Simulation summary

gas-phase dissociative ionization e⁻ + Sn(tBu)(NMe2)2 → Sn(NMe2)2⁺ + tBu + 2 e⁻ | r2SCAN-D4//ωB97X-D3(BJ) (remark: not checked against measurements) | reaction threshold energy from thermochemistry at 0 K 7.37 eV